H_i in the interface region of HfO2 on In-terminated InAs(001), 0.8 Å into the amorphous HfO2 from interface 1, the upper cation-terminated (001) face of InAs against HfO2, bonded to 1 O at charge +1, bonded to 1 Hf + 1 In at charge -1 | TASK (remark: one site in one model; shallow levels aren't counted) | equilibrium defect charge state across the full band gap of InAs 1 e